beta-trisilicon tetranitride(0001) surface, d_slab = 5.9 Å by PBE0@PBE → theoretical band gap 4.31 eV; vs experiment: bulk Si3N4 (amorphous): band gap = 5.0 eV (298 K)
ordered Hf0.5Ti0.5O2 [P2/c, No. 13] by DFT-PBEsol → lattice constant a 5.466 Å, lattice constant b 5.479 Å, lattice constant c 5.736 Å, density 6.366 g/cm³, mean distance to the nearest neighbour 1.945 Å, β of the conventional cell 118.1 °; vs experiment: Hf0.5Ti0.5O2 (Pbcn): density = 7.21 g/cm³
vanadium(III) nitride(10-10) surface [P63/mmc, No. 194], d_slab = 9.5 Å by DFT (LDA) → theoretical band gap 0.00 eV; vs experiment: bulk VN (NaCl type, Fm-3m): band gap = 0 eV (a metal, no gap)
Sr2HfSnO6 [I4/m, No. 87] by DFT-PBEsol → electron effective mass 0.38 electron masses
GeSb2Se2Te2 [R3m, No. 160], neutral Te-site vacancy (V_Te) (3-fold site), relative to the pure elements, supercell of 28 atoms by rev-vdW-DF2 → formation energy 1.95 eV
epsilon-Ti2N [P42/mnm], (100) surface, 12.4 Å film by DFT-PBEsol → work function 2.44 eV
Mo3CP2(10-10) surface [R32, No. 155], d_slab = 9.4 Å by DFT-r2SCAN → work function 4.38 eV
InAlAs2 [P-3m1] by DFT-r2SCAN (remark: doubtful) → density of states within about 0.4 eV of the Fermi level 0.325 states/eV per atom
CsCl-type MgAu, neutral Mg antisite on the Au site (Mg_Au), 32-atom supercell, Mg-rich conditions by DFT-r2SCAN → formation energy -0.32 eV
zinc-blende ZnS(110) surface [F-43m, No. 216], d_slab = 11.4 Å by PET-OMAD-S (machine-learned potential) → surface energy 0.51 J/m²
Ga3AlO6 [Cm], Pb substituting for Ga (site 2 of 3), 1 in 9 by DFT-r2SCAN (remark: doubtful) → net spin moment of the cell 0.926 μB
SnGeSi4O12 [C2, No. 5] by DFT-PBEsol → electron effective mass 0.74 electron masses
ZnAlInSe4 [I-4, No. 82], neutral Al antisite on the In site (Al_In), 35-atom supercell by DFT-PBEsol → theoretical widest gap near the Fermi level 1.593 eV, theoretical gap between filled and empty levels 1.593 eV
In6N5P [P3m1, No. 156], Sn dopant on an In site (Sn_In) (site 1 of 6), doped with 5.56% tin by DFT-PBE → density of states within about 0.4 eV of the Fermi level 0.061 states/eV per atom
zinc-blende AlAs [F-43m] by DFT-r2SCAN → theoretical smallest direct gap 2.636 eV; vs experiment: smallest direct gap = 2.95 eV (zincblende, 300 K)
α-SnO [P4/nmm], H substituting for O, under -0.75% of biaxial strain in the (001) plane, 12.5% H by PBE+D3(BJ) → density of states within about 0.4 eV of the Fermi level 0.171 states/eV per atom
HfZrNbN3(110) surface [I4mm, No. 107], d_slab = 4.5 Å by DFT-r2SCAN → work function 2.81 eV
MgCdS2 [R3m] by DFT-PBEsol → lattice constant a 4.065 Å, lattice constant c 19.82 Å
SnGeSi6 [P-42m], neutral Sn-on-Ge antisite, 32-atom cell by DFT-PBEsol → mean outward shift of the defect site's first shell of neighbours 0.139 Å, largest shift of a host atom 0.140 Å
V2CrFe(110) surface [P4/mmm, No. 123], d_slab = 4.0 Å by DFT-PBE (remark: doubtful) → work function 4.54 eV
HfPt2S6 [P-31m, No. 162], 2D form, 1 ML by SCAN (remark: doubtful: it includes the strain energy of another functional's geometry) → formation energy -0.87 eV per atom
GaAlN2 [P3m1], C substituting for N (site 5 of 6), 5.56% C by DFT-PBE → lattice constant a 3.183 Å, lattice constant c 15.47 Å, mean distance from the doped site to its 4 nearest neighbours 1.972 Å, change in volume per atom 1.025 %
CsCNS [Pnma], (100) surface, 8.2 Å film by DFT-PBE → theoretical band gap 4.02 eV
ordered Sc0.6Ga0.4N(110) surface [I4/mmm, No. 139], d_slab = 8.8 Å by DFT-PBE → electron affinity 2.95 eV